TASK on r2SCAN geometries run on diamond (Fd-3m) with Tl on 1.56% of the C sites (2.8×10²¹ cm⁻³), periodic array of neutral dopants, at the undoped r2SCAN lattice, no spin-orbit coupling (remark: not checked against measurements; the valence band edge is ill-defined) finished: calculated mean position of the majority-spin Tl p level in the band gap with respect to the valence band top = 0.35 eV, calculated bottom of the majority-spin thallium p level in the gap above the valence band edge = 0.04 eV, calculated upper band edge of the in-gap Tl p level (majority spin) above the VB edge = 0.80 eV, occupation of the in-gap majority-spin Tl p state = 100 %, localisation on Tl of the majority-spin Tl p defect level in the gap = 27 %